{"formula": "Ba2VGaO5 (barium vanadium gallium oxide)", "sg": "Ima2, orthorhombic", "xc": "PBE+U", "maximum site-projected spin moment [Bohr magnetons]": 1.880}
{"formula": "Cr3Ge", "sg": "Pm-3n", "case": "-1% biaxial strain in the (001) plane", "xc": "DFT-r2SCAN", "electronic DOS in a window of about ±0.2 eV centered on the Fermi energy [states/eV per atom]": 0.732}
{"formula": "Te3MoO12", "sg": "P4/mmm", "xc": "DFT-PBE", "remark": "doubtful", "electronic DOS in a window of about ±0.4 eV centered on the Fermi energy [states/eV per atom]": 0.411}
{"formula": "Ruddlesden-Popper ZrSr2O4", "sg": "I4/mmm, tetragonal", "xc": "DFT-r2SCAN", "a-axis lattice constant [Å]": 4.123, "length of lattice vector c [Å]": 12.78, "D_calc [g/cm³]": 5.051, "average nearest-neighbour interatomic distance [Å]": 2.172, "d_min(Zr–first shell) [Å]": 2.061, "largest Zr–ligand distance in the first coordination shell [Å]": 2.110}